Calculated properties

HSE06 hybrid DFT run on LaTiGe3 [P63/mmc, hexagonal], neutral boron interstitial (B_i), 30 atoms per supercell finished: density of states N(E) averaged over approximately EF ± 0.4 eV = 0.302 states/eV per atom
optB88-vdW run on La4PtNi3 [Pmm2, orthorhombic] finished: density of states N(E) averaged over approximately EF ± 0.4 eV = 0.836 states/eV per atom
HSE06+D3(BJ) run on ZrTaS2Te2 [P3m1, trigonal], vanadium-on-tantalum substitution, 1/4 substitution finished: density of states N(E) averaged over approximately EF ± 0.4 eV = 0.235 states/eV per atom, degree of spin polarisation around EF = -0.10 %, net spin magnetization integrated over the cell = 3.047 Bohr magnetons, largest atomic spin magnetic moment = 2.345 Bohr magnetons
HSE06 hybrid DFT run on TiV2MoN4 [P3m1, trigonal], neutral vacant vanadium site (Va_V) (site 2 of 2), 32 atoms per supercell finished: density of states N(E) averaged over approximately EF ± 0.4 eV = 0.189 states/eV per atom
rVV10 run on NbW4S10 [Cm, monoclinic], neutral vacant sulfur site (VS) (site 3 of 10), 30 atoms per supercell finished: density of states N(E) averaged over approximately EF ± 0.4 eV = 0.297 states/eV per atom
DFT (PBEsol) run on Ni3RhAg2Cu6 [I4mm, tetragonal] finished: density of states N(E) averaged over approximately EF ± 0.4 eV = 1.097 states/eV per atom, degree of spin polarisation around EF = -17.83 %, largest atomic spin magnetic moment = 0.330 Bohr magnetons, excess enthalpy over a mechanical mixture of P4/mmm Rh2AgCu3 and P4/mmm Ni2AgCu3 = 3.414 meV/atom
MS-PBEl run on PdRh2S4 [I41/amd] finished: density of states N(E) averaged over approximately EF ± 0.4 eV = 0.573 states/eV per atom
MS1 run on 6H-BaFeO3 [P63/mmc], Ge substituting for Fe (site 1 of 2), 1 in 6 finished: density of states N(E) averaged over approximately EF ± 0.4 eV = 0.205 states/eV per atom, degree of spin polarisation around EF = -75.08 %, net spin magnetization integrated over the cell = 14 Bohr magnetons, largest atomic spin magnetic moment = 3.897 Bohr magnetons